Compound  Symmetry  Case  Method  Result
I2S2Sr3  R-3m  -  r2SCAN+rVV10  mass density 4.08 g cm⁻³; energy relative to competing phases 37 meV per atom; cohesive energy E_c 4.35 eV atom⁻¹
Hf2N7Ta6  Fm-3m  -  r2SCAN  mass density 14.83 g cm⁻³; energy relative to competing phases 151 meV per atom; cohesive energy E_c 7.56 eV atom⁻¹; N(E_F) 0.30 per eV per atom
Rh2Ir3Si3  Pbam  no spin  PBE  mass density 13.11 g cm⁻³; cohesive energy E_c 6.48 eV atom⁻¹; N(E_F) 0.43 per eV per atom
B4N4Nb  P3m1  -  PBE  mass density 4.89 g cm⁻³; energy relative to competing phases 399 meV per atom; cohesive energy E_c 6.69 eV atom⁻¹; N(E_F) 0.11 per eV per atom
Ge7I10Te2  P-3m1  -  r2SCAN+rVV10  mass density 5.26 g cm⁻³; energy relative to competing phases 9 meV per atom; cohesive energy E_c 2.77 eV atom⁻¹
GaHf4Se8  F-43m  -  PBE  mass density 7.10 g cm⁻³; energy relative to competing phases 91 meV per atom; cohesive energy E_c 4.93 eV atom⁻¹; N(E_F) 0.49 per eV per atom
CsInO2  I-42d  -  r2SCAN+rVV10  mass density 5.66 g cm⁻³; energy relative to competing phases 14 meV per atom; cohesive energy E_c 4.01 eV atom⁻¹
B2FKO3  P3  -  r2SCAN  mass density 2.61 g cm⁻³; energy relative to competing phases 17 meV per atom; cohesive energy E_c 5.94 eV atom⁻¹